Calculated properties

According to r²SCAN+rVV10 on rescaled r²SCAN geometries, a neutral N monovacancy in tetragonal Ta4N3 (space group I4/mmm, tetragonal) (lowest-energy V_N site, Δμ_N = 0 relative to the elemental phase) (remark: not checked against measurements) has a formation energy E_f of 2.06 eV.
According to RPBE on rescaled r²SCAN geometries, a neutral B monovacancy in hexagonal hafnium diboride (space group P6/mmm, hexagonal) (μ_B taken from the elemental phase) (remark: not checked against measurements) has a formation energy E_f of 2.72 eV.
At the RPBE on rescaled r²SCAN geometries level, a neutral Nb monovacancy in hexagonal niobium disilicide (space group P6222, hexagonal) (μ_Nb taken from the elemental phase) (remark: not checked against measurements) shows a formation energy E_f of 3.60 eV.